Within r2SCAN+rVV10, triclinic Cu₃InAlBi₃ (space group P-1) (spin-restricted) is found to have an E_f of -0.07 eV/atom.
orthorhombic NbNi₃P₃ (space group Pmmn) (spin-restricted) was studied in r2SCAN+rVV10, where its E_f equals -0.56 eV/atom.